DFT results

Calculations on rhombohedral In₃Ga₄P₄As₃ in R3m with PBEsol yield a formation energy of -0.24 eV per atom.